Computed values

With optB88-vdW on rev-vdW-DF2 geometries, we obtain for an ordered monolayer of the carboxylic acid C12H22O2 (R-COOH → RCOO* + H*, R = undec-10-enyl, H* on a surface anion) on unmodified Cu2O (111) surface (3-molecule cell, 4.84 molecules/nm²) (remark: this kind of calculation missed its lab check; such changes were mostly too negative; a non-stoichiometric surface may be more stable; not every molecule is bonded to the surface; protons moved, so the layer isn't quite the equation's product; includes a rearrangement of the surface) a work function change upon coating (vacuum level shift, no band bending) of -0.75 eV.